First-principles data

* RhRuHf2 in P4/mmm, #123, (110)-oriented surface, film thickness 4.5 Å: vdW-DF3-opt2 computed band gap 0.0 eV
* Ni2PtRu in P4/mmm, #123: WC density of states within about 0.2 eV of the Fermi level 1.121 states/eV per atom
* NiCa6As2 in P-62m, #189: PBEsol density of states within about 0.2 eV of the Fermi level 0.609 states/eV per atom, shear modulus (Hill average) 22.13 GPa, Young's modulus (Hill average) 56.41 GPa, elastic constant C11 72.70 GPa, elastic constant C12 30.92 GPa, elastic constant C13 25.21 GPa
* NbSe4 in P4/mcc, #124, (100)-oriented surface, film thickness 17.6 Å: PBEsol work function 5.3 eV